DFT results

We ran r2SCAN+D3(BJ) on monoclinic Al₂TeSeS₃ (No. 8) (remark: doubtful: the cell and its end members may not have kept one structure) and found that its E_mix (ref. Al₂Te₂S₃ and Al₂Se₂S₃, both C2/m) is -4.932 meV atom⁻¹.